DFT results

HfCr3N4 in Pm-3m by DFT (r2SCAN) (remark: not the ground state) => bulk modulus B 259 GPa